Simulation summary

According to r2SCAN ΔSCF, an In atom (with a share of the trapped electrons; neighbours O at 2.13, 2.19, 2.23 and 2.29 Å; nearest metal In at 3.00 Å; 3.57 Å from the defect) at interstitial H (charge -1; as a hydroxyl; nearest metals Zn at 2.3 Å, Zn at 2.4 Å, Ga at 2.7 Å, Zn at 2.9 Å and Ga at 3.0 Å) in amorphous indium gallium zinc oxide with an atomic ratio of In:Ga:Zn = 2:1:3 (remark: not checked against measurements; a learned potential made the glass; it may ionize in a larger cell; metals trap two of the electrons, and in HSE06 such forms are almost never as stable as charge +1; without the cell's charged background, about 0.2 eV higher per unit of positive charge) has an In 3d core-level binding energy shift relative to the In average in the defect-free film of -0.59 eV.
According to LAK ΔSCF on r2SCAN geometries, an In atom (with a share of the trapped electrons; neighbours O at 2.11, 2.16, 2.34 and 2.53 Å; nearest metal In at 3.01 Å; 1.76 Å from the defect) at an O vacancy (charge 0; the missing O was bonded to 3 In; nearest metals In at 1.8 Å, In at 1.9 Å, In at 2.4 Å, Zn at 3.0 Å and In at 3.8 Å) in In-Zn-O in the amorphous phase (In:Zn at. ratio 5:1) (remark: not checked against measurements; a learned potential made the glass) has an In 3d core-level binding energy shift relative to the In average in the defect-free film of -0.39 eV.